DFT results

Formula; Symmetry; System; Functional; Remark; Substitution energy E_sub [eV]
cubic HfIr3; #221; Y at the Hf position (Y_Hf), 1 in 8; LDA; doubtful: it includes the strain energy of another functional's geometry; 1.72
cubic zirconium diphosphate; #205; Cl at the O position (Cl_O) (next to 2 P), 1 in 28; SevenNet-0 (machine-learned potential); -; 3.67
hexagonal MoSSe; #187; Cl at the Se position (Cl_Se) (site 1 of 2), 1 in 12; LDA; doubtful: it includes the strain energy of another functional's geometry; 0.46
monoclinic Ga2AlP3; #8; Se at the P position (Se_P) (next to 1 Al and 3 Ga), 1 in 15; PBEsol; doubtful: it includes the strain energy of another functional's geometry; 0.67
cubic Al4SbAs3; #215; Sn at the Sb position (Sn_Sb), 1 in 4; LDA; doubtful: it includes the strain energy of another functional's geometry; 1.51
orthorhombic GeSi7; #38; Bi at the Ge position (Bi_Ge), 1 in 4; PBE; doubtful: it includes the strain energy of another functional's geometry; 1.56
C15 CaIr2; #227; Pt at the Ir position (Pt_Ir), 1 in 16; PBEsol; -; -0.81
rhombohedral MgCd3Te4; #160; In at the Cd position (In_Cd) (site 2 of 3), 1 in 12; PW91; doubtful: it includes the strain energy of another functional's geometry; 0.85
LiFe2ZnAs2; P4mm; Ni substituting for Li, 1 in 4; r2SCAN; doubtful: it includes the strain energy of another functional's geometry; 1.29
argutite (germanium oxide); -; F at the O position (F_O), 1 in 16; SevenNet-0 (machine-learned potential); -; 0.15
trigonal HfSeS; #164; As at the Se position (As_Se) (site 1 of 2), 1 in 16; MACE-MPA-0 (machine-learned potential); doubtful: it includes the strain energy of another functional's geometry; 1.85
rhombohedral MgSnSb2; #160; B at the Sn position (B_Sn), 1 in 7; PBEsol; -; 1.96
GaAl; R-3m; Sn substituting for Al, 1 in 16; r2SCAN; doubtful: it includes the strain energy of another functional's geometry; 0.85
B20 CoGe; P213; As substituting for Ge, 1 in 16; PBE; doubtful: it includes the strain energy of another functional's geometry; 0.37
rhombohedral manganese(II) selenide; #166; P at the Se position (P_Se), 1 in 14; PBEsol; -; 0.60
hexagonal Ta2Hf2CN3; #187; Mo at the Hf position (Mo_Hf), 1 in 8; PBE; -; 2.58
cubic Mg3ZnS4; #221; Ag at the Zn position (Ag_Zn), 1 in 4; r2SCAN; doubtful: it includes the strain energy of another functional's geometry; 1.52
trigonal dipalladium silicide; #157; Bi at the Si position (Bi_Si) (site 2 of 2), 1 in 9; PBEsol; doubtful; 3.22
hexagonal LiMg7; #187; Zn at the Mg position (Zn_Mg) (site 3 of 3), under +0.5% of biaxial strain in the (0001) plane, 1 in 21; SevenNet-0 (machine-learned potential); -; -0.09
orthorhombic Ga2AlN3; #71; Zr at the Ga position (Zr_Ga), 1 in 10; PBE; doubtful: it includes the strain energy of another functional's geometry; -2.18
RbMnSb; P4/nmm; Zn substituting for Mn, under -1.5% of biaxial strain in the (001) plane (on the ordered crystal's own axes), 1 in 8; BLYP; doubtful: it includes the strain energy of another functional's geometry; -0.05
hexagonal tungsten sulfide selenide; #187; P at the S position (P_S) (site 2 of 2), 1 in 12; PET-OMat-S+D3(BJ) (machine-learned potential); -; 1.50
monoclinic MgCd4ZnTe6; #8; Sb at the Cd position (Sb_Cd) (site 4 of 4), 1 in 12; PBE; -; 2.15
In2TeSe; P1; S substituting for Se (site 3 of 4), 1 in 8; PBE+D3(BJ); -; -0.17